sapphire (Al2O3), technetium-for-aluminum substitution (TcAl), charge +3, spin 1/2, about C1 symmetry, nucleus: Al with 6 O at 1.84 to 1.95 Å, 3.35 Å from the atom with the most spin by HSE06 (remark: the sign means little, as η is near 1) => ²⁷Al C_Q -2.93 MHz, electric field gradient asymmetry parameter 0.99
wurtzite AlN in P63mc, Zn on Al's site next to a vacancy of Al, charge -1, spin 3/2, about Cs symmetry, nucleus: Al with 4 N at 1.86 to 1.89 Å, 5.02 Å from the atom with the most spin, mean of 2 alike by HSE06 => ²⁷Al C_Q -2.75 MHz, electric field gradient asymmetry parameter 0.82, spin density integrated over the atom's Voronoi cell -0.001 electrons, atomic s spin population ρ_s (PAW sphere) -0.003 electrons, PAW-sphere p spin population of the atom -0.005 electrons, d-projected spin magnetization within the atom's PAW sphere 0.004 electrons